DFT results

A Ti substitutional on Hf adjacent to a N interstitial defect (Ti_Hf–N_i) in monoclinic HfO2 (space group P21/c) (spin magnetic moments of 1 and 0 μB in charge states -2 and -3, respectively, metastable in charge state -2) was studied in HISS + one-dimensional multiphonon theory with HSE06 coupling (remark: one charge is never the lowest (negative U); the same atoms are lower as another defect; the host also self-traps holes; from an extrapolated curve; other routes probably dominate; such values missed their lab check badly, and real capture can be far faster), where its hole capture cross section by direct multiphonon emission at 300 K for the defect in charge state -3 equals 2e-18 cm².
Within r2SCAN+rVV10, the etch step (*C)2(*CH)CH + H2O(g) → (*C)2(*CH)C(OH) + H2(g) (H2O replacing H) on diamond(100)-(2×1), with one H on each dimer atom (1.01 nm² cell) (remark: its k-points omit Γ, so the gap may be too wide) is found to have an E_HOMO (slab, before reaction, vs. vacuum) of -4.66 eV, an energy of the lowest unoccupied state of the initial slab, referenced to vacuum of -0.30 eV and an E_HOMO of the reacted slab (E_vac = 0, any gas product removed) of -4.72 eV.
an unsupported (110) nanosheet comprising 6 cationic layers of t-Hf0.5Zr0.5O2 (P42/nmc) (3.6 x 3.6 x 5.2 Å reference cell for hkl, interleaved Hf and Zr planes, top and bottom surfaces each with 2 HF adsorbed per 26 Å² cell) was studied in HSE06 on r2SCAN+rVV10 geometries (remark: not checked against measurements; the bare film is only metastable; it may have no barrier to the lower form; sensitive to the arrangement of H; only metastable), where its Δ(E_vac − E_VBM) relative to the bare film (bulk VBM, mean of the two faces) equals -0.60 eV.
Within rev-vdW-DF2//r2SCAN+rVV10, the reaction MoOCl4 → MoOCl3* + Cl* (dissociative adsorption) on Ir(111) surface, no adsorbates or surface termination groups (A = 1.02 nm² per surface cell) (remark: r2SCAN+rVV10 missed its lab check on barriers; a higher saddle may lie on the way; a lower path may exist; the saddle covers only a later part of the step; the saddle covers only part of the step) is found to have a reverse reaction barrier of 0.34 eV.
Within RPBE ΔSCF on r2SCAN+rVV10 geometries, a surface Ta atom (bonded to H and 10 Ta; level with the adsorbate-free surface's top heavy atom; one of 2 alike) beside reacted C2H4 (split into C2H2 (on Ta) and 2 × H (on Ta)) on bare (110)-oriented tantalum surface (coverage = 0.81/nm2) (remark: other products may be lower) is found to have a Ta 4f7/2 binding energy (referenced to the Fermi level, calibrated to one measured line) of 21.90 eV and a ΔE_B(Ta 4f7/2) relative to the substrate line of 0.33 eV.
polar orthorhombic (Pca21) ZrO2 with Ge on 3.12% of the cation sites and Ti on 3.12% of the cation sites (stress-free, one quasi-random Zr30GeTiO64 cell, uniform polarization reversal through the tetragonal structure) was studied in HSE06 on r2SCAN+rVV10 geometries (remark: not checked against measurements), where its energy barrier to polarisation reversal, ΔE_b equals 24.1 meV per formula unit.
The ligand transfer O* + PF5 → O-PF4* + F*, which hands F to a top Mg atom (originally bonded to 5 O) on (100)-oriented MgO with a clean surface (surface area of 1.41 nm² per cell) was studied in ωB97M-V//r2SCAN+rVV10 (remark: not checked against measurements), where its adsorption energy of the unreacted molecule (negative = exothermic) equals -2.86 eV.
Within r2SCAN+rVV10//rev-vdW-DF2, the reaction Cu(dmap)* + H* → Cu* + Hdmap* on Al/Cu-terminated θ-CuAl2(101) (Hdmap: 1-dimethylamino-2-propanol, dmap: 1-dimethylamino-2-propoxide) (remark: this method puts whole depositions too far uphill) is found to have an energy change of the surface reaction, each species adsorbed on its own of 1.02 eV.
Within DFT-LDA, a (110) superlattice of perovskite SrTiO3 and SrHfO3 (1 and 3 cation planes in turn, stress-free, space group P21, pseudocubic axes a ≤ b) (remark: not checked against measurements; omits the quantum motion that keeps real SrTiO3 non-polar) is found to have an avg. Ti polar shift ∥ a of 0.000 angstrom, a polar displacement parallel to b averaged over titanium sites of 0.000 angstrom and a mean polar off-centring of titanium along the c axis of 0.153 angstrom.
Within rev-vdW-DF2, the band of the symmetric Mo-O stretch of O bonded to In and Mo (one mode per cell) at the reacting site after the step O-H* + MoO2Cl2 → O-MoO2Cl* + HCl on hydroxylated bixbyite-type In2O3(111) (3.4 bridging OH nm⁻²) (in-plane cell area of 1.8 nm²) (remark: not checked against measurements; the product may have lower forms) is found to have an IR intensity per cell with the field normal to the surface of 81 km/mol.
The etch step (*Ge)(*GeH)2Ge(NH2) + HCl(g) → (*Ge)(*GeH)GeCl(NH2) + *GeH2 (HCl breaking the Ge-Ge chain bond) on (110)-oriented germanium in which every top surface atom carries one H atom (simulation cell of 1.36 nm²) was studied in transition-state theory on RPBE//r2SCAN+rVV10 (remark: r2SCAN+rVV10 missed its lab check on barriers; a higher saddle may lie on the way; a proton is already shared or passed in the adsorbed state), where its log base 10 of the per-second reaction rate constant of the adsorbed species at 25 °C equals -19.2.
An Ir substitutional on Ti (Ir_Ti) in titanium carbide TiC (space group Fm-3m) was studied in r2SCAN meta-GGA (remark: not checked against measurements), where its defect formation energy of dissolved Ir, chemical potentials fixed by bulk Ir and bulk Ti equals 3.79 eV.
An Y substitutional on Al adjacent to a H interstitial defect (Y_Al–H_i) in wurtzite AlN (space group P63mc) (charge -1, atom: Y with 1 H at 1.96 Å and 5 N at 2.18 to 2.92 Å, part of the defect) was studied in HSE06 ΔSCF on r2SCAN geometries (remark: such values missed their lab check, which had only other elements), where its Y 3d XPS chemical shift vs. Y on the Al site (q = 0) equals -0.91 eV.
An O atom (bonded to 3 Ga; 3.47 Å from the defect) at interstitial H (charge +1; as a hydroxyl; nearest metals Ga at 2.4 Å, Ga at 2.5 Å, Ga at 2.6 Å, Ga at 2.8 Å and Ga at 3.1 Å) in amorphous In-Ga oxide (In:Ga = 1:5) was studied in HSE06 on r2SCAN geometries (remark: such values missed their lab check; a learned potential made the glass; includes a lasting rearrangement of the glass), where its oxygen-17 quadrupolar coupling C_Q equals 5.55 MHz.
Within rev-vdW-DF2, Si2Cl6 adsorbed on Co/Si-terminated CoSi(100) precovered with 3.4 PF3 per nm² (1.17 nm² cell) is found to have a minimum Si(ads)-Si(surf) bond distance of 2.44 angstrom, a d(Cl_ads–Co_surf), shortest of 2.25 angstrom, a length of the longest Cl-Si bond within the adsorbed species of 2.40 angstrom and an intra-adsorbate Si–Si bond length of 2.40 angstrom.
Within HSE06//r2SCAN+rVV10, the reaction O(surface) + 2 HF(g) → 2 F(surface) + H2O(g) on bare m-ZrO2(001) in a rearranged geometry after 1:2 exchange of oxygen for fluorine at 8.4 O sites/nm² (surface area of 1.07 nm² per cell) (remark: not checked against measurements; a rebuilt layer, which a real surface needn't reach) is found to have a mean differential reaction energy over the range from zero to this coverage of -1.82 eV and an interval-averaged reaction energy (coverage from 5.6/nm² to the current coverage) of -1.18 eV.